DFT results

Ir(CH2CHCHCH2)Cp adsorbed on Ir(211) precovered with 5.5 H per nm² (1.82 nm² cell) was studied in r²SCAN+rVV10//rev-vdW-DF2 (remark: the same calculation in rev-vdW-DF2 missed its lab check on clean surfaces), where its formation energy (against Ir(CH2CHCHCH2)Cp(g)) equals -3.86 eV and its E$_{ads}$ − E$_{ads}$(clean surface), positive if weaker equals 1.25 eV.
Within r²SCAN+rVV10//rev-vdW-DF2, CH3CHCHC adsorbed on Co/Si-terminated CoSi2(110) (remark: the same calculation in rev-vdW-DF2 missed its lab check) is found to have a ΔE$_{f}$ [CH$_{4}$(g)/H$_{2}$(g) reference] of 4.10 eV.
O interstitial in amorphous In-Ga-Zn-O (In:Ga:Zn = 1:1:2) (at a site where it rests at charge 0 as a peroxide ion, with O bonded to Zn at 1.97 Å, In at 2.17 Å, and O bonded to Zn at 2.06 Å, Zn at 2.06 Å, Zn at 2.41 Å, Fermi level at the conduction band minimum, against ½O2) was studied in r²SCAN (remark: a learned potential made the glass; not checked against measurements, and a related check on crystals missed; a single hole may be bound too weakly; one site in one model), where its defect formation energy, q = -1 equals 0.28 eV.
Ti(cyclo[CCHCHCHCH])(CH3)2Cp adsorbed on Si/Ti-terminated C54-TiSi2(131) (axes a < b < c) was studied in r²SCAN+rVV10//rev-vdW-DF2 (remark: the same calculation in rev-vdW-DF2 missed its lab check; an adsorbate's ring lies on the surface, and has nearly left its metal), where its formation energy relative to Ti(s), CH$_{4}$(g) and H$_{2}$(g) equals 11.06 eV.
substitutional Y on an Al site near the amorphous Al$_{2}$O$_{3}$/amorphous InGaZnO$_{4}$ interface (0.5 Å into the amorphous InGaZnO4 from interface 2, at a site bonded to 4 O, Fermi level at the VBM of amorphous InGaZnO4, against hcp Y and fcc Al) was studied in HISS (remark: one site in one model; includes a wider rearrangement of the stack; not converged with the cell's size; a hybrid's energy for a metal is a doubtful reference; not checked against measurements), where its formation energy (q = 0) equals 0.37 eV.
Within optB88-vdW//rev-vdW-DF2, CH$_{2}$C(CH$_{2}$)NH adsorbed on HfN(100) exposing both Hf and N atoms (remark: the same calculation in rev-vdW-DF2 missed its lab check) is found to have a formation energy taking CH$_{4}$(g), NH$_{3}$(g) and H$_{2}$(g) as reference states of 1.27 eV.
Within HISS, a near-interface V_Ga at the Al$_{2}$O$_{3}$/In$_{0.5}$Ga$_{0.5}$As(001) interface, As-terminated (5.4 Å into the In0.5Ga0.5As from interface 1, the upper As-terminated (001) face of In0.5Ga0.5As against Al2O3, at a site bonded to 4 As, Fermi level at the VBM of In0.5Ga0.5As, against α-Ga) (remark: one site in one model; a hybrid's energy for a metal is a doubtful reference; not checked against measurements) is found to have a formation energy (q = -2) of 4.85 eV and a formation energy (q = -3) of 5.58 eV.
CNH adsorbed on Al-terminated D023-ZrAl$_{3}$(110) was studied in rev-vdW-DF2 (remark: this method missed its lab check), where its formation energy taking CH$_{4}$(g), NH$_{3}$(g) and H$_{2}$(g) as reference states equals 1.96 eV.
a Si vacancy near the interface of nitridated SiO$_{2}$ with the polar faces of 4H-SiC (1.3 Å into the 4H-SiC from interface 2, the C face, (000-1), of 4H-SiC against nitrided SiO2, at a site bonded to 2 C + 2 N, Fermi level at the VBM of 4H-SiC, against Si) was studied in HISS (remark: one site in one model; not checked against measurements), where its formation energy (q = -3) equals 14.64 eV and its formation energy (q = -4) equals 19.38 eV.
CH$_{3}$O adsorbed on (CH$_{3}$)$_{3}$CN-precovered Mo(321) with 3.0 (CH$_{3}$)$_{3}$CN per nm² (1.67 nm² cell) was studied in optB88-vdW//rev-vdW-DF2 (remark: the same calculation in rev-vdW-DF2 missed its lab check on clean surfaces; the layer has a lower arrangement that the search missed; the search may have missed a lower arrangement of the layer), where its formation energy taking CH$_{4}$(g), H$_{2}$O(g) and H$_{2}$(g) as reference states equals -0.76 eV.
interstitial O near the interface of SiO2 on the polar faces of GaN (0.2 Å into the GaN from interface 1, the Ga face, (0001), of GaN against SiO2, bonded to 4 Ga at charge +2, bonded to 3 Ga at charge -2, Fermi level at the VBM of GaN, against O2 molecules) was studied in HSE (remark: one site in one model; not checked against measurements), where its formation energy (q = 0) equals 0.21 eV.
Within r²SCAN, C_i point defect near the interface of a-Al$_{2}$O$_{3}$ on a-InGaZn$_{4}$O$_{7}$ (3.5 Å into the amorphous InGaZn4O7 from interface 2, bonded to 3 O at charge +4, bonded to 1 In + 2 O at charge +2, Fermi level at the VBM of amorphous InGaZn4O7, against graphite) (remark: one site in one model; includes a wider rearrangement of the stack; not converged with the cell's size; not checked against measurements) is found to have a formation energy (q = +4) of -2.58 eV.